DFT results

- Sc₃Zr₂Cu₃ (space group Immm, orthorhombic): DFT (r2SCAN) reflectivity at 450 nm 44 %, reflectivity at 550 nm 54 %, reflectivity at 633 nm 55 %, reflectivity at 650 nm 55 %